vdW-DF predicts that Zn3IrBa in I4mm, #107 has a density of states within about 0.2 eV of the Fermi level of 0.451 states/eV per atom. rev-vdW-DF2 gives molybdenum diphosphide (MoP2) in Fd-3m, #227 a density of states within about 0.2 eV of the Fermi level of 0.784 states/eV per atom, an elastic constant C11 of 48.80 GPa, an elastic constant C12 of 45.68 GPa and an elastic constant C44 of -1.72 GPa.